Compound & Space group & Case & Functional & Remark & Volume change per atom [%] \\
\hline
tetragonal WO3 & P4/nmm & Hf incorporated on the W sublattice (Hf(W)), dopant: Hf, 25% & DFT-r2SCAN & doubtful & 5.059 \\
γ-TeO2 & P212121 & Be substituting for Te, 1 in 8 & DFT-r2SCAN & doubtful & 1.795 \\
copper oxide (CuO) & I4/m & Fe incorporated on the Cu sublattice (Fe(Cu)), 1 out of 16 & DFT-r2SCAN & doubtful: the cells may be in different spin or electronic states, so their differences needn't come from the stated change & 2.587 \\
Ca-Pd-In compound Ca2PdIn & P4/mmm & Cd incorporated on the In sublattice (Cd(In)), 1 out of 8 & DFT-r2SCAN & - & -0.260 \\
sphalerite (ZnS) & - & Re incorporated on the Zn sublattice (Re(Zn)), dopant: Re, 25% & DFT-r2SCAN & doubtful & 0.036 \\
B2 CoGa & No. 221 & sodium dopant on a cobalt site, 1 in 16 & DFT-r2SCAN & doubtful: the cells may be in different spin or electronic states, so their differences needn't come from the stated change & 3.417 \\
Mg-In-Bi compound Mg2InBi & Pmmn & Hg incorporated on the In sublattice (Hg(In)), 1 out of 8 & DFT-r2SCAN & doubtful: the k-mesh, or the interpolation on it, may be too coarse & -0.492 \\
t-HfO2 & - & vanadium incorporated on the Hf sublattice, dopant: V, 25% & DFT-HSE06 & doubtful & -1.821 \\
ordered Rb0.5Na0.5MgP & P4mm & As incorporated on the P sublattice (As(P)) (site 2 of 2), dopant: As, 25% & DFT-HSE06 & doubtful & 1.480 \\
ScZrNi4Al2 & P-6m2 & Ga substituting for Al, 12.5% Ga & DFT-r2SCAN & - & -0.073 \\
scandium silver cobalt fluoride (ScAg2CoF7) & Imma & O incorporated on the F sublattice (O(F)) (next to 1 Sc), 1 out of 28 & DFT-r2SCAN & not the ground state; doubtful: the cells may be in different spin or electronic states, so their differences needn't come from the stated change & -0.698 \\
Fe-Pt-Ni compound FePt2Ni & P4mm & Al incorporated on the Fe sublattice (Al(Fe)), 1 out of 8 & DFT-r2SCAN & - & 0.186 \\
Sr-Mg compound Sr3Mg2 & P4/mbm & Ba incorporated on the Sr sublattice (Ba(Sr)) (4-fold site), 1 out of 18 & DFT-r2SCAN & - & 0.647 \\
Mg-Co compound Mg15Co & P-6m2 & Zn incorporated on the Mg sublattice (Zn(Mg)) (site 5 of 5), 1 out of 45 & DFT-r2SCAN & doubtful: the cells may be in different spin or electronic states, so their differences needn't come from the stated change & -0.335 \\
lithium gold nitride (Li7AuN2) & Cmmm & Si incorporated on the N sublattice (Si(N)), 1 out of 12 & DFT-r2SCAN & - & 0.573 \\
ytterbium indium carbide (Yb3InC) & Pm-3m & Sn incorporated on the In sublattice (Sn(In)), 1 out of 8 & DFT-r2SCAN & - & -0.436 \\